We ran r2SCAN+rVV10 on vacant O site near the junction of SiO2 with the (110) surface of Si (0.7 Å into the amorphous SiO2 from interface 1, total charge 0, reaction: Si-Si + H2 → Si-H + H-Si) (remark: one path at one site in one model; may include a change elsewhere in the stack; not checked against measurements) and found that its E_IS − E(site⁰) − E(H2, gas) is 0.19 eV, its E_TS relative to neutral site + H2(g) is 1.74 eV and its relative energy of the final state (zero: separated neutral site and H2 gas molecule) is -0.59 eV.